Within r2SCAN with HSE06 band edges, Va(Ca) in barytocalcite barium calcium carbonate (remark: further charges may be stable) is found to have a N_unpaired (q = -1) of 1 and a N_unpaired (q = -2) of 0.00. Within r2SCAN+rVV10 with HSE06 band edges, Mg(i) in ZnMgTe2 in P-4m2, #115 is found to have a N_unpaired (q = +2) of 0.00 and a N_unpaired (q = +1) of 1. La(Zn) in PdZnLa2O6 in P2_1/c, #14 was studied in r2SCAN with HSE06 band edges (remark: further charges may be stable), where its N_unpaired (q = +1) equals 0.00 and its N_unpaired (q = 0) equals 1. Va(Si) in SnZn2SiP4 in I-4, #82 was studied in r2SCAN with HSE06 band edges (remark: further charges may be stable), where its N_unpaired (q = +2) equals 0.00, its N_unpaired (q = +1) equals 1, its N_unpaired (q = 0) equals 0.00 and its N_unpaired (q = -2) equals 0.00.